compound  space group  system  method  electron deformation potential [eV]
S6Sb3Y  P2_1/m, no. 11  -  strained cells' levels (r2SCAN, without spin-orbit coupling)  2.6
AlGaSnTe  Cc, no. 9  -  strained cells' levels (r2SCAN, without spin-orbit coupling)  2.7
GeSe2  I-42d  -  strained cells' levels (r2SCAN, without spin-orbit coupling)  0.7
InNa3O3  P2_1/c, no. 14  temperature: 900, bands: hse06, carriers: electrons, doping: 19  strained cells' levels (r2SCAN, without spin-orbit coupling)  0.5
NaBiTe2  R-3m  -  strained cells' levels (r2SCAN, without spin-orbit coupling)  4.1
Rh2Sn3S3  R-3  -  strained cells' levels (r2SCAN, without spin-orbit coupling)  3.1
Ga2GeS  I-42d, no. 122  temperature: 900, bands: hse06, carriers: electrons, doping: 19  strained cells' levels (r2SCAN, without spin-orbit coupling)  7.7
GeInSe3  R-3, no. 148  temperature: 600, bands: hse06, carriers: electrons, doping: 19  strained cells' levels (r2SCAN, without spin-orbit coupling)  4.6
Te2TlY  R-3m, no. 166  -  strained cells' levels (r2SCAN, without spin-orbit coupling)  2.0
Bi4CdSe7  P-3m1, no. 164  -  strained cells' levels (r2SCAN, without spin-orbit coupling)  4.1
Ba5OS4  R-3m, no. 166  temperature: 900, bands: hse06, carriers: electrons, doping: 19  strained cells' levels (r2SCAN, without spin-orbit coupling)  3.7
BeCuGaSe3  I-42d, no. 122  temperature: 600, bands: hse06, carriers: electrons, doping: 19  strained cells' levels (r2SCAN, without spin-orbit coupling)  6.5
HgLi2SnTe4  I-42m, no. 121  -  strained cells' levels (r2SCAN, without spin-orbit coupling)  2.4
Mg2SSe2Zn  Cmc2_1, no. 36  -  strained cells' levels (r2SCAN, without spin-orbit coupling)  4.4
AlSbTeZn  R3m, no. 160  -  strained cells' levels (r2SCAN, without spin-orbit coupling)  4.3
Mg2Te3Zn  Cc, no. 9  -  strained cells' levels (r2SCAN, without spin-orbit coupling)  4.7